Calculated properties

Formula & Space group & Case & Functional & Remark & Result \\
\hline
reaction of the silicon oxynitride model cluster Si(NH$_2$)$_2$(OH)-OSiH$_3$ with HF in water to break the Si–O bond & - & plus 3 explicit H2O, etchant conc. 1 M, proceeding associatively & LC-ωPBE-D3(BJ)/SMD//B3LYP-D4 & this method missed its lab check; the change with temperature is unreliable; probably overstates the barrier, as another protonated group would leave first & log10 k (Eyring, per bond, k in s⁻¹, 80 °C, 1 M etchant) 1.7 \\
amorphous HfO2 with 6.7 OH per nm² & - & HfCl4 adsorbed on a full inhibitor layer of iodoethane (bound by EtI → C2H5* + I*; 1.7 per nm²), 1.19 nm² cell & transition-state theory on rev-vdW-DF2//r2SCAN+rVV10 & not checked against measurements; one patch of a glass that a learned potential made; with estimated vibrations & molecular desorption activation energy from the local Arrhenius slope at 250 °C 1.37 eV; common logarithm of k$_{des}$ in s⁻¹ for the molecularly adsorbed species leaving intact at 150 °C 1.9; common logarithm of k$_{des}$ in s⁻¹ for the molecularly adsorbed species leaving intact at 250 °C 5.0; common logarithm of k$_{des}$ in s⁻¹ for the molecularly adsorbed species leaving intact at 350 °C 7.1 \\
gas-phase dissociative electron attachment e⁻ + Me2SO → CH3SO⁻ + CH3 & - & parent molecule: dimethyl sulfoxide & r2SCAN-D4//ωB97X-D3(BJ) & not checked against measurements & thermodynamic energy threshold E$_{thr}$ at 0 K 1.16 eV \\
Ru & P6$_3$/mmc, hexagonal & open ledge with line direction [1$\bar{1}$00] on the (0001)-oriented surface, stepped (1 1 $\bar{2}$ 11) face without reconstruction, monolayer steps, 7.4 Å terrace width, two alternating step edges averaged & r2SCAN+rVV10 on rescaled PBEsol geometries & this method missed its lab check & formation energy per step-edge period 1220 meV; step formation energy β per unit length 260.8 meV/Å \\